## 4H-SiC, Ti at the Si position paired with an O interstitial defect, 4H polytype, charge -1, spin 1/2, on the quasi-cubic site of Si, about Cs symmetry, nucleus: C with 4 Si at 1.87 to 1.89 Å, 3.5 Å from the atom with the most spin, mean of 2 alike
HSE06 results
remark: this charge is never the stable one; sensitive to the k-mesh
carbon-13 contact hyperfine coupling: 20.9 MHz
anisotropic ¹³C HFC A_aniso (A∥ = A_iso + 2A_aniso): 0.83 MHz
spin density integrated over the atom's Voronoi cell: 0.018 electrons
site-projected net spin of s character (PAW sphere): 0.003 electrons
Np↑ − Np↓ in the atom's PAW sphere: 0.002 electrons